First-principles data

PBEsol on HSE06 geometries gives a substitutional gold dopant complexed with a substitutional nitrogen dopant (AuSi–NSi) in diamond cubic silicon (charge +1, spin 1/2, about C1 symmetry, nucleus: Si with 3 Si at 2.32 to 2.37 Å and 1 Au at 2.42 Å, 4.07 Å from the atom with the most spin) (remark: the isotropic part lacks core polarization) a ²⁹Si isotropic hyperfine coupling constant of -40.2 MHz and an axial spin-dipolar term b of the ²⁹Si A-tensor (A∥ = a_iso + 2b) of -15.8 MHz.